DFT results

When HfZr₅N₅ (C2/m) is calculated with r2SCAN, the volume is 13.1 Å³/atom.
When the (10-11) surface of Nb7Fe6 (R-3m) (8.4 Å film) is calculated with r²SCAN+rVV10, the net magnetic moment is 1.11 μB/atom.
When FeIr₄Rh₃ (C2/m) is calculated with r2SCAN, the net magnetic moment is 0.49 μB/atom.
We ran HISS on La₂WMoC₃ (Cm) and found that its calculated band gap is 0.00 eV.
We ran r²SCANh on an iridium substitutional on iron in LiLa₂FeO₆ (R3̄) (on 1 of 4 sublattice sites) (remark: not the ground state) and found that its calculated gap between filled and empty levels is 0.974 eV, its net spin moment of the cell is 11 μB and its largest spin moment on one atom is 2.616 μB.
We ran evGW@r²SCAN on Pb₆Sn₂Te₃SSe₄ (Cm) and found that its calculated band gap is 0.56 eV.
When a neutral palladium-on-aluminum antisite in Pd₉Al₂Bi (P4/mmm) (48 atoms per supercell, pure elements as reference) is calculated with r²SCAN+D3(BJ)-ATM+SOC (remark: doubtful: it includes the strain energy of another functional's geometry), the formation energy is 2.46 eV.
When Y₃PdAl₃Si₂ (101̄0) (P6̄2m) (thickness t = 17.8 Å) is calculated with mBEEF, the work function is 2.97 eV.